Simulation summary

Formula & System & Functional & Remark & d(H···A) of the H-bond accepted from O [Å] & Vertical offset Δz from the highest non-H atom of the pre-adsorption surface [Å] \\
\hline
hydroxylated α-Al$_{2}$O$_{3}$(1$\bar{1}$02) surface with 4.1 terminal and 4.1 bridging OH groups per nm² & O atom (in C5H7O2; bonded to C, and to Al of the surface; accepting an H bond from O; O-C 1.28 Å, O-surface Al 1.99 Å) of reacted acetylacetone (enol) (split into C5H7O2 (on Al) and H (on O)), coverage 0.82 per nm² & r2SCAN+rVV10 & other products may be lower & 1.51 & 0.0 \\